DFT results

formula  case  method  remark  desorption energy E_des of the volatile product [eV]
single-silanol-terminated (101) surface of α-cristobalite SiO2 with a hydroxyl density of 4.9 nm⁻²  etch step (*O)3SiBr + HF(g) + H2O(g) → (*O)2SiBrF + *OH + H2O(g) (HF breaking the Si-O back bond, with H2O as the proton's relay), 1.63 nm² cell  HSE06-D3(BJ)//r²SCAN+rVV10 with a CCSD(T) cluster correction  not checked against measurements; a better way to the gas may need less  0.68